Simulation summary

Compound & Case & Method & Bond length r(Ge–Ge) in the reaction product (shorter of two bonds created) [Å] & Product Ge-Ge bond distance (longer of the two bonds formed) [Å] \\
\hline
clean Si(001)-2×1 capped by two atomic layers of Ge & reaction Ge2H6(g) → GeH3* + GeH3* (dissociative adsorption; the two halves go to facing atoms of two dimer rows) at whichever two nearby dimer atoms give the lowest path (bare Ge and bare Ge), slab model with a 2.36 nm² lateral cell & r2SCAN+rVV10 & 2.42 & 2.42 \\
bare Ge(001)-2×1 surface & reaction GeH2(g) → GeH2* (addition to dangling bonds; the Ge atom bridges the two sites) at the two atoms of one dimer (bare Ge and bare Ge), slab model with a 2.56 nm² lateral cell & r2SCAN+rVV10 & 2.43 & 2.44 \\